| crystal | case | theory | remark | mean W 4f XPS binding-energy shift (initial-state approximation, referenced to the mean line position inside the electrode) [eV] | minimum initial-state W 4f core-level shift relative to the mean line inside the electrode [eV] | highest tungsten 4f core-level binding-energy shift (initial state) from the average over the interior of the electrode [eV] |
|---|---|---|---|---|---|---|
| W(110)/amorphous HfO2/W(110) stack | model's 2 W atoms bonded to eight W and two O in the electrode in a stack | PBEsol on r2SCAN geometries | atoms' shifts narrowly missed their lab check; one small model of the interface; the stack has a lower, rebuilt form | 0.49 | 0.41 | 0.58 |